Computed values

| Crystal | System | Theory | Result |
|---|---|---|---|
| [Al(H3SiO4)(OH)(H2O)4]⁺(aq) | octahedral, singlet, ligand bound by 1 O, protonated at O ×3; ligand, in any protonation state: silicate | ωB97M-V/SMD//B3LYP-D4 with no outer waters | Al charge in Knizia's intrinsic atomic orbital scheme 1.48 e; H3SiO4 ligand charge (IAO) -0.56 e; mean IAO partial charge on the H₂O ligands 0.18 e; net IAO charge on coordinated hydroxide -0.63 e; max q_IAO(H) 0.444 e |
| [Al(H3SiO4)2(H2O)4]⁺(aq) | octahedral, singlet, ligand bound by 2 O, protonated at O ×6; ligand, in any protonation state: silicate | ωB97M-V/SMD//B3LYP-D4 with no outer waters | Al charge in Knizia's intrinsic atomic orbital scheme 1.47 e; IAO ligand charge q(H3SiO4), mean per ligand -0.56 e; mean IAO partial charge on the H₂O ligands 0.16 e; max q_IAO(H) 0.442 e |
| [Al(C5H9NO2)(OH)(H2O)4]²⁺ in aqueous solution | octahedral, singlet, ligand bound by 1 carboxyl O, protonated at amine N; ligand, in any protonation state: L-prolinate | ωB97M-V/SMD//B3LYP-D4 with no outer waters | Al charge in Knizia's intrinsic atomic orbital scheme 1.50 e; intrinsic atomic orbital charge on the L-prolinate ligand 0.37 e; mean IAO partial charge on the H₂O ligands 0.19 e; net IAO charge on coordinated hydroxide -0.62 e; max q_IAO(H) 0.449 e |